DFT results

| Compound | Symmetry | Case | Method | Remark | Result |
|---|---|---|---|---|---|
| Nb2Se3Te | P-6m2 | neutral antisite tellurium on the selenium sublattice (site 1 of 3), 36-site supercell | r²SCAN+SOC | - | density of states within about 0.4 eV of the Fermi level 0.764 states/eV per atom |
| Ta2CN | P-6m2 | substitutional oxygen impurity at the nitrogen site (site 2 of 2), doped with 8.33% oxygen | HSE | - | density of states within about 0.4 eV of the Fermi level 0.372 states/eV per atom |
| Ta6AlGe | Pm-3 | neutral C interstitial, 32-atom cell | OFR2 | - | density of states within about 0.4 eV of the Fermi level 0.899 states/eV per atom |
| SrMg6Sn2 | P4/mmm | substitutional bismuth impurity at the tin site, 1 out of 8 | HSE | doubtful | density of states within about 0.4 eV of the Fermi level 0.315 states/eV per atom |
| Hf4InTe8 | R-3m | neutral In vacancy, 52-atom cell | optB88-vdW | - | density of states within about 0.4 eV of the Fermi level 0.324 states/eV per atom |
| Ta2BP | P63/mmc | neutral phosphorus interstitial, 32-site supercell | r²SCAN | - | density of states within about 0.4 eV of the Fermi level 0.279 states/eV per atom |
| Ti2Nb5Mo | I4/mmm | substitutional hafnium impurity at the niobium site (14-fold site), 1 out of 20 | GGA-PBEsol | - | density of states within about 0.4 eV of the Fermi level 1.442 states/eV per atom |
| Sc3C | R-3m | neutral missing scandium atom (3-fold site), 36-site supercell | GGA-PBEsol | - | density of states within about 0.4 eV of the Fermi level 1.137 states/eV per atom |
| NbW2MoS8 | Imm2 | - | r²SCAN+SOC | - | density of states within about 0.4 eV of the Fermi level 0.272 states/eV per atom |
| Pd3AuP8 | R-3 | S substituting for P (next to 1 P and 3 Pd), 3.12% S | HSE | - | density of states within about 0.4 eV of the Fermi level 0.314 states/eV per atom |
| MgZr6Sn | P-6m2 | substitutional gallium impurity at the tin site, 1 out of 6 | HSE | - | density of states within about 0.4 eV of the Fermi level 0.678 states/eV per atom |
| Mg4AuO5 | I4/m | - | GGA-PBEsol | - | density of states within about 0.4 eV of the Fermi level 0.163 states/eV per atom |
| Au2In3Sb | P-4m2 | substitutional zinc impurity at the gold site, 1 out of 8 | r²SCAN | - | density of states within about 0.4 eV of the Fermi level 0.348 states/eV per atom |
| PuSb2 | Cmce | - | rVV10 | - | density of states within about 0.4 eV of the Fermi level 2.053 states/eV per atom; spin polarisation near the Fermi level 78.48 %; largest spin moment on one atom 4.864 μB |
| Ca2TaPt3Ge4 | P-4m2 | neutral Pt vacancy (5-fold site), 30-atom cell | HSE | - | density of states within about 0.4 eV of the Fermi level 0.319 states/eV per atom |
| Ba2V5O9 | P4/mmm | substitutional nitrogen impurity at the oxygen site (site 4 of 4), 1 out of 18 | r²SCAN | - | density of states within about 0.4 eV of the Fermi level 0.351 states/eV per atom |
| NiAs-type TiS | - | substitutional carbon impurity at the sulfur site, 1 out of 18 | optB88-vdW | - | density of states within about 0.4 eV of the Fermi level 0.690 states/eV per atom |
| Sc2InSi2 | P4/mbm | - | HSE | - | density of states within about 0.4 eV of the Fermi level 0.311 states/eV per atom |
| Pt5P2 | C2/c | - | TM | - | density of states within about 0.4 eV of the Fermi level 0.427 states/eV per atom |
| Rb2VCl5Br | I4mm | neutral missing bromine atom, 36-site supercell | HSE | - | density of states within about 0.4 eV of the Fermi level 0.066 states/eV per atom; spin polarisation near the Fermi level 99.94 %; net spin moment of the cell 5 μB; largest spin moment on one atom 1.804 μB |
| WVS3Se | P3m1 | - | r²SCAN+D3(BJ)-ATM | - | density of states within about 0.4 eV of the Fermi level 0.180 states/eV per atom; spin polarisation near the Fermi level -47.31 %; largest spin moment on one atom 0.973 μB |
| TiMo3N4 | P63/mmc | substitutional sulfur impurity at the nitrogen site (next to 6 Mo), 1 out of 16 | r²SCAN+D3(BJ)-ATM | - | density of states within about 0.4 eV of the Fermi level 0.492 states/eV per atom |
| Mg2Pt6B | Fm-3m | - | sX-LDA | - | density of states within about 0.4 eV of the Fermi level 0.290 states/eV per atom |
| ScHf3Ir12 | P4/mmm | neutral Ir vacancy (site 4 of 5), 32-atom cell | HSE | - | density of states within about 0.4 eV of the Fermi level 0.585 states/eV per atom |
| Sr3RhN3 | P63/m | neutral missing nitrogen atom, 28-site supercell | GGA-PBEsol | - | density of states within about 0.4 eV of the Fermi level 0.637 states/eV per atom |
| Fe3CoNi12 | P4/mmm | substitutional copper impurity at the nickel site (site 1 of 5), doped with 8.33% copper | HSE | - | density of states within about 0.4 eV of the Fermi level 0.253 states/eV per atom; spin polarisation near the Fermi level -11.53 %; net spin moment of the cell 21.24 μB; largest spin moment on one atom 3.538 μB |
| Sc2MnNi2 | C2/m | substitutional iron impurity at the nickel site, 1 out of 12 | GGA-PBEsol | - | density of states within about 0.4 eV of the Fermi level 0.961 states/eV per atom; spin polarisation near the Fermi level 0.73 %; net spin moment of the cell 0.130 μB; largest spin moment on one atom 2.854 μB |
| AuTaS3 | Cmcm | - | r²SCAN | - | density of states within about 0.4 eV of the Fermi level 0.045 states/eV per atom |
| Hf2Ti3CN4 | I4mm | substitutional zirconium impurity at the hafnium site (next to 1 C and 5 N), doped with 25% zirconium | GGA-PBEsol | - | density of states within about 0.4 eV of the Fermi level 0.352 states/eV per atom |
| BaPd2Bi3 | R-3m | neutral Pd vacancy (next to 6 Bi), 24-atom cell | GGA-PBEsol | - | density of states within about 0.4 eV of the Fermi level 0.393 states/eV per atom |
| Zr2Pt2GaAl | P-6m2 | substitutional silicon impurity at the gallium site, 1 out of 6 | r²SCAN+rVV10+SOC | - | density of states within about 0.4 eV of the Fermi level 0.603 states/eV per atom |
| Pd3Bi2MnO8 | P-1 | substitutional cadmium impurity at the bismuth site, 1 out of 4 | GGA-PBEsol | - | density of states within about 0.4 eV of the Fermi level 0.118 states/eV per atom; spin polarisation near the Fermi level -16.78 %; net spin moment of the cell 5.812 μB; largest spin moment on one atom 2.472 μB |